Calculated properties

When Cl at the Cu(111)/Mo(110) coincidence interface (one solute atom per 1.11 nm², matched at 10:8 surface cells, rotated by 5.3°, Mo strained by 0.3% and -1.7%) is calculated with r²SCAN (remark: this method missed its lab check; an idealized interface, with no sites tried inside the Mo; the conductor would break within itself first), the solute-induced change in the work of separation per solute atom in the Rice-Wang model, solute on the Cu side after fracture (negative = embrittling) is -3.36 eV and the areal change in interface separation energy caused by the solute, solute left on the Cu surface is -0.49 J/m2.

When amorphous InGaZnO₄ with an O vacancy, quenched at a rate of 270 K/ps (168-atom sample no. 8) is calculated with HSE06 (relaxed in HSE06) (remark: a learned potential made the glass; not checked against measurements; the RPA puts such levels lower in energy), the EC − ε(+2/0) with each charge state at its lowest-energy site is 0.06 eV.

We ran LAK on r2SCAN geometries on an O atom (bonded to 1 In and 3 Zn; 3.29 Å from the defect) at interstitial H (charge -1; as H on metal; nearest metals Zn at 1.7 Å, In at 1.9 Å, Zn at 2.9 Å, Zn at 3.4 Å and Ga at 3.5 Å) in a-InGaZnO (In:Ga:Zn = 2:1:3) (remark: such values missed their lab check; a learned potential made the glass; usually not the lowest form at this charge; includes a lasting rearrangement of the glass) and found that its nuclear quadrupole coupling constant C_Q of ¹⁷O is 2.93 MHz.

We ran transition-state theory with Eckart tunneling on PBE0-D3(BJ)//ωB97X-D3(BJ) on the protonolysis reaction Ti(CH₃O)₃Cl(g) + CH₃OH(g) → Ti(CH₃O)₄(g) + HCl(g) (remark: the same calculation in ωB97M-V missed its lab check on rates) and found that its log10 of the high-pressure-limit rate constant (cm³ molecule⁻¹ s⁻¹) at 100 °C is -15.5, its log10 of the high-pressure-limit rate constant (cm³ molecule⁻¹ s⁻¹) at 200 °C is -15.1, its log10 of the high-pressure-limit rate constant (cm³ molecule⁻¹ s⁻¹) at 300 °C is -14.9 and its log10 of the high-pressure-limit rate constant (cm³ molecule⁻¹ s⁻¹) at 400 °C is -14.8.

We ran optB88-vdW on rev-vdW-DF2 geometries on an ordered monolayer of the sulfonic acid C4H10O3S (R-SO3H → RSO3* + H*, R = butyl, H* on a surface anion) on bare rutile TiO2(110) (remark: this kind of calculation missed its lab check; sensitive to the slab's thickness; at one density or more, not every molecule is bonded to the surface; at one density or more, protons moved, so the layer isn't quite the equation's product) and found that its coverage Γ of lowest E per molecule (tested at 2.61, 3.49 and 5.23) is 2.61 molecules/nm².

When H loss from Ta(CH₃)₃Cl₂* to give Ta(CH₂)(CH₃)₂Cl₂* and H* on the Si-terminated (101̄2) facet of TaSi₂ already carrying 17.7 Ta adatoms per nm² (1.53 nm² cell) is calculated with r2SCAN+rVV10//rev-vdW-DF2 (remark: the same calculation in rev-vdW-DF2 missed its lab check on clean surfaces' barriers; the layer has a lower arrangement that the search missed), the ETS − E(gas-phase reactant) is -5.16 eV and the difference in gas-referenced transition-state energy between the covered and clean surfaces (covered − clean) is -4.47 eV.

We ran PBEsol ΔSCF on r2SCAN geometries on the nitrogen-niobium pair (NSe–NbW) in 2H-WSe₂ (2H polytype, at the measured lattice, charge 0, atom: Nb with 1 N at 2.02 Å and 5 Se at 2.58 to 2.62 Å, part of the defect) (remark: such values missed their lab check, which had only other elements) and found that its ΔEB(Nb 3d) relative to Nb_W (q = -1) is 0.50 eV.

We ran r2SCAN+rVV10 on a surface O atom (bonded to H, and to C of the adsorbate; 2.2 Å above the adsorbate-free surface's top heavy atom) beside reacted COS (turned into CHO2S (with OH from the slab, on Hf)) on hydroxyl-covered monoclinic HfO₂(1̄11) with OH densities of 2.3 nm⁻² (terminal) and 2.3 nm⁻² (bridging) (coverage 0.76 per nm²) (remark: other products may be lower) and found that its O-H bond distance is 0.97 angstrom and its substrate–adsorbate bond distance d(O–C) is 1.33 angstrom.